First-principles data

We ran HSE06 on the Sb$_{Se}$ defect (site 3 of 8) in ordered Hg$_{0.125}$Zn$_{0.875}$Se in Pm, monoclinic (site fraction 1/16) and found that its computed energy of the lowest unoccupied state relative to the highest occupied state is 0.000 eV. We ran PBEsol on the N$_{O}$ defect (next to 2 Al, 1 Fe and 1 Mg) in AlFeMgO$_{4}$ in Imma, orthorhombic (site fraction 1/16) and found that its computed energy of the lowest unoccupied state relative to the highest occupied state is 0.095 eV. When the Ge$_{Ga}$ defect (next to 4 Sb) in ordered GaAs$_{0.5}$Sb$_{0.5}$ in P3m1, trigonal (site fraction 1/16) is calculated with r²SCAN, the computed energy of the lowest unoccupied state relative to the highest occupied state is 0.000 eV. When the neutral V$_{O}$ defect in ScMgNO in P4/mmm, tetragonal (32-atom supercell) is calculated with HSE06, the computed energy of the lowest unoccupied state relative to the highest occupied state is 0.909 eV. We ran HSE06 on the Se$_{As}$ defect (next to 4 Ga) in Ga$_{2}$InAsSb$_{2}$ in Pm, monoclinic (site fraction 1/4) and found that its computed energy of the lowest unoccupied state relative to the highest occupied state is 0.000 eV. When the neutral V$_{N}$ defect (next to 4 Al) in Al$_{5}$InN$_{3}$As$_{3}$ in Cm, monoclinic (36-atom supercell) is calculated with r²SCAN+D3(BJ), the computed energy of the lowest unoccupied state relative to the highest occupied state is 0.000 eV. When Sb substituting for S (site 4 of 5) in 15R-ZnS in R3m (20% Sb) is calculated with PBE0, the computed energy of the lowest unoccupied state relative to the highest occupied state is 0.000 eV. We ran r²SCAN on the neutral V$_{O}$ defect (site 1 of 4) in AsNbO$_{4}$ in Pc, monoclinic (24-atom supercell) and found that its computed energy of the lowest unoccupied state relative to the highest occupied state is 1.095 eV. When WSTe in P$\bar{6}$m2, hexagonal is calculated with HSE06+D3(BJ), the computed energy of the lowest unoccupied state relative to the highest occupied state is 0.153 eV. We ran HSE06 on V substituting for Bi in rhombohedral BiAlO3 in R3c (1 in 8) and found that its computed energy of the lowest unoccupied state relative to the highest occupied state is 3.073 eV, its total magnetization of the cell is 2 μ_B and its highest spin moment of any atom is 1.896 μ_B. When the neutral V$_{In}$ defect (6-fold site) in In$_{3}$Cs in F222, orthorhombic (24-atom supercell) is calculated with HSE06 (remark: doubtful: a label or description may not fit the structure that was computed), the computed energy of the lowest unoccupied state relative to the highest occupied state is 0.000 eV. When the neutral V$_{Se}$ defect (site 2 of 3) in ordered MoSe$_{0.75}$Te$_{1.25}$ in Pm, monoclinic (24-atom supercell) is calculated with LDA, the computed energy of the lowest unoccupied state relative to the highest occupied state is 0.167 eV.